First-principles data

r2SCAN molecular dynamics gives one impact of a neutral 25 eV Kr atom on F-Si(100)(2×1) with one Si-F bond on each dimer atom (along the normal, straight-in line passing 1.31 Å from Si (z = −2.5 Å) and 0.63 Å from Si (z = −3.9 Å), z from the top, slab at 0 K, depth convention positive below the host's highest atom) (remark: one trajectory, not a mean) an E_k(slab) after 1.3 fs of 0.00 eV, an E_k(slab) after 9.8 fs of 0.00 eV, an E_k(slab) after 18.4 fs of 0.02 eV, an E_k(slab) after 27.2 fs of 0.20 eV, an E_k(slab) after 36.1 fs of 0.90 eV and an E_k(slab) after 45.1 fs of 1.43 eV.